Computed values

Q: What does r2SCAN on r2SCAN+rVV10 geometries give for a surface Hf atom (bonded to 6 O, and to O of the adsorbate; 1.3 Å below the adsorbate-free surface's top heavy atom) beside intact adsorbed CO2 on bare monoclinic HfO2(-111) (coverage 0.76 per nm²)?
A: The Bader charge of Hf (ground state) is 2.66 e and the Bader charge of Hf (with the core hole, counting its charge) is 2.79 e.